Simulation summary

An O atom (bonded to 4 Zn; 2.70 Å from the defect) at an O vacancy holding one H (charge +1; as H on metal; the missing O was bonded to 2 In and 1 Zn; nearest metals In at 2.1 Å, Zn at 2.5 Å, In at 2.6 Å, Zn at 2.9 Å and Zn at 3.7 Å) in InGaZnO4 in a low-density amorphous state at 4.75 g/cm³ was studied in LAK on r2SCAN geometries (remark: such values missed their lab check; a learned potential made the glass), where its NQCC C_Q for ¹⁷O equals 2.24 MHz.
An O atom (bonded to 2 In and 1 Zn; 2.39 Å from the defect) at interstitial H (charge -1; as a hydroxyl; nearest metals Zn at 2.4 Å, Zn at 2.6 Å, Zn at 2.7 Å, Zn at 2.7 Å and Zn at 2.9 Å) in amorphous In-Zn oxide (In:Zn = 1:1) was studied in HSE06 on r2SCAN geometries (remark: such values missed their lab check; a learned potential made the glass; it may ionize in a larger cell; metals trap two of the electrons, and in HSE06 such forms are almost never as stable as charge +1; includes a lasting rearrangement of the glass), where its NQCC C_Q for ¹⁷O equals 5.55 MHz.
An O atom (bonded to 2 Ga and 1 Zn; 2.77 Å from the defect) at an O vacancy (charge 0; the missing O was bonded to 1 In, 2 Ga and 1 Zn; nearest metals Ga at 1.6 Å, In at 1.6 Å, Zn at 1.9 Å, Ga at 3.2 Å and Ga at 3.2 Å) in amorphous In-Ga-Zn-O (In:Ga:Zn = 1:2:1) was studied in LAK on r2SCAN geometries (remark: such values missed their lab check; a learned potential made the glass; includes a lasting rearrangement of the glass), where its NQCC C_Q for ¹⁷O equals 4.69 MHz.
Within HSE06 on r2SCAN geometries, an O atom (bonded to 1 Ga and 3 Zn; 2.73 Å from the defect) at an O vacancy holding two H (charge +2; as one H on metal and a hydroxyl; the missing O was bonded to 2 In and 1 Ga; nearest metals Ga at 1.7 Å, In at 2.1 Å, Zn at 3.2 Å, In at 3.3 Å and Zn at 3.4 Å) in amorphous In-Ga-Zn-O (In:Ga:Zn = 5:1:6) (remark: such values missed their lab check; a learned potential made the glass) is found to have a NQCC C_Q for ¹⁷O of 4.46 MHz.